rhombohedral bismuth(III) selenide (space group R-3m), vanadium substituting for Bi, 1 in 14 by r2SCAN (remark: doubtful: it includes the strain energy of another functional's geometry) -> substitution energy E_sub -0.71 eV
YSc2GaN4 (space group Pm), Mg substituting for Sc (site 2 of 2), 1 in 8 by PBEsol -> substitution energy E_sub 3.50 eV
WAl12 (space group Im-3), Si substituting for Al, 1 in 24 by r2SCAN (remark: doubtful) -> substitution energy E_sub 0.25 eV
InS (indium monosulfide) (space group Pnnm), Ga substituting for In, 1 in 16 by r2SCAN -> substitution energy E_sub 0.12 eV
NaBa3BiO6 (space group R-3c), N substituting for O, 1 in 24 by HSE06 -> substitution energy E_sub 5.11 eV
AgH4WNS4 (space group I-4), Si substituting for N, 1 in 4 by HSE06+D3(BJ) (remark: doubtful: it includes the strain energy of another functional's geometry) -> substitution energy E_sub 4.47 eV
LaRhNiSnSb (space group Cmme), Bi substituting for Sb, 1 in 6 by rev-vdW-DF2 (remark: doubtful: it includes the strain energy of another functional's geometry) -> substitution energy E_sub 0.99 eV
Sr3Sc4O9 (space group R3), Hg substituting for Sc (site 2 of 4), 1 in 8 by r²SCAN+D3(BJ) -> substitution energy E_sub 10.07 eV
In2Al5As7 (space group Cm), Sn substituting for Al (site 2 of 5), 1 in 15 by r²SCAN+rVV10 (remark: doubtful) -> substitution energy E_sub 1.96 eV
Y4SiAsS2 (space group P2/m), Sn substituting for Si, 1 in 4 by LDA (remark: doubtful: it includes the strain energy of another functional's geometry) -> substitution energy E_sub 0.58 eV
ordered Mg0.5Zn0.5Ag (space group Fm-3m), Au substituting for Mg, 1 in 8 by PBEsol+SOC (remark: doubtful) -> substitution energy E_sub 0.66 eV
BaV3O8 (space group R-3), N substituting for O (3-fold site), 1 in 24 by r2SCAN -> substitution energy E_sub 3.49 eV
ordered CaSe0.25Te0.75 (space group Cmmm), S substituting for Se, 1 in 4 by PET-MAD-S 1.6+D3(BJ) (machine-learned potential) -> substitution energy E_sub -0.19 eV
Zr2TiGeO8 (space group P2), Bi substituting for Ge, 1 in 4 by r²SCAN+D3(BJ) (remark: doubtful: it includes the strain energy of another functional's geometry) -> substitution energy E_sub 2.91 eV
Al7P3As4 (space group R3m), Si substituting for Al (site 2 of 7), 1 in 21 by r2SCAN -> substitution energy E_sub 2.30 eV
Y4AsSe3 (space group Cmmm), Te substituting for Se (site 1 of 2), 1 in 12 by HSE06 (remark: doubtful: it includes the strain energy of another functional's geometry) -> substitution energy E_sub 0.97 eV
ordered In0.125Ga0.875Te0.25Se0.75 (space group P1), S substituting for Te (next to 1 Ga and 2 In), 1 in 4 by PET-OMAD-S+D3(BJ) (machine-learned potential) -> substitution energy E_sub -1.12 eV
Rh3Ni2CuAl6 (space group C2/m), Pd substituting for Rh (site 1 of 2), 1 in 9 by HSE06 -> substitution energy E_sub 0.66 eV
Ba3Au2Zn2P4 (space group P-3m1), Ag substituting for Zn, 1 in 8 by r2SCAN -> substitution energy E_sub 0.38 eV
Sc2Cu3Ga (space group R-3m), Li substituting for Ga, 1 in 4 by SG4 -> substitution energy E_sub 1.60 eV
TiPtS3Se (space group P3m1), Sb substituting for S (site 3 of 3), 1 in 12 by r²SCAN+D3(BJ) -> substitution energy E_sub 2.27 eV
Mn5Si3-type Y5Si3, W substituting for Si, 1 in 12 by PBEsol -> substitution energy E_sub 3.83 eV
Pt2CuZn (space group P4/mmm), Li substituting for Cu, 1 in 8 by MACE-MPA-0 (machine-learned potential) -> substitution energy E_sub -0.79 eV
L10 VIr (space group P4/mmm), Cr substituting for Ir, 1 in 16 by PET-OMat-S (machine-learned potential) -> substitution energy E_sub 1.45 eV